{"compound": "ZrSiO4", "space_group": "I41/amd", "system": "vacancy of Si, charge -3, spin 1/2, about Cs symmetry, nucleus: O with 2 Zr at 2.06 to 2.15 Å and 1 O at 2.23 Å, with the most spin", "method": "r2SCAN on HSE06 geometries", "remark": "this charge is never the stable one", "electric quadrupole interaction constant eQV_zz/h of O-17 [MHz]": -14.0, "net spin within the atom's Voronoi cell [electrons]": 0.842}
{"compound": "isolated Na⁰–Zn⁰ atom pair", "system": "lowest state found, a positive value means Zn is the positive end of the dipole", "method": "scalar-relativistic r2SCAN", "dipole moment with the atoms 0.45 Å apart [D]": 1.01, "dipole moment with the atoms 0.5 Å apart [D]": 0.64, "dipole moment with the atoms 0.6 Å apart [D]": 1.43, "dipole moment with the atoms 0.7 Å apart [D]": 0.75, "dipole moment with the atoms 0.8 Å apart [D]": -3.04, "dipole moment with the atoms 0.9 Å apart [D]": -3.25}